Q: What does r²SCAN+rVV10 give for (H3O)Cd(HCl)I2Cl (C2/m, No. 12)?
A: The elastic shear modulus is 5 GPa and the Young's modulus is 13 GPa.

Q: What does r²SCAN give for TlBiMoO5 (thallium bismuth molybdenum oxide) (P-1, No. 2)?
A: The elastic shear modulus is 12 GPa and the Young's modulus is 31 GPa.

Task: estimate the r²SCAN result for the Zr-Mo-Al compound Zr2MoAl3 (Cmcm, No. 63).
Answer: elastic shear modulus 85 GPa and Young's modulus 212 GPa

Task: estimate the r²SCAN+U result for TbCoO3 (terbium cobalt oxide) (Pnma, No. 62).
Answer: elastic shear modulus 110 GPa and Young's modulus 282 GPa

Q: What does r²SCAN give for NaSr2Ni4Al2Si2 (P4/mmm)?
A: The elastic shear modulus is 22 GPa and the Young's modulus is 53 GPa.

Task: estimate the r²SCAN result for La5Nb2O12 (lanthanum niobium oxide) (C2/m, No. 12).
Answer: elastic shear modulus 56 GPa and Young's modulus 148 GPa

Task: estimate the r²SCAN+rVV10 result for Mo2SiSe2S4 (Cmm2, No. 35).
Answer: elastic shear modulus 18 GPa and Young's modulus 46 GPa

Q: What does r²SCAN give for VNiPt2 (I4/mmm)?
A: The elastic shear modulus is 117 GPa and the Young's modulus is 301 GPa.

Task: estimate the r²SCAN result for Sc2Sn3Br12 (scandium tin bromide) (P2_1/m, No. 11).
Answer: elastic shear modulus 4 GPa and Young's modulus 11 GPa

Q: What does r²SCAN give for Li32ScHf15N31 (lithium scandium hafnium nitride) (Cm, No. 8)?
A: The elastic shear modulus is 122 GPa and the Young's modulus is 283 GPa.

Q: What does r²SCAN+rVV10 give for Na2CuIn3Hf3S12 (P-1, No. 2)?
A: The elastic shear modulus is 27 GPa and the Young's modulus is 68 GPa.

Q: What does r²SCAN+rVV10 give for SrTh2GeBiSb (P3m1, No. 156)?
A: The elastic shear modulus is 35 GPa and the Young's modulus is 89 GPa.